Calculated properties

| Compound | Space group | System | Functional | Result |
|---|---|---|---|---|
| As₂Se₃ | - | V_As× (3-fold site) in a sheet, 30-atom cell, Se-rich | PBE | defect formation enthalpy ΔHf 1.69 eV |
| (112̄0) rhombohedral InGaZnO₄ surface | #160 | 6.7 Å film | PBE | surface energy 0.93 J m-2 |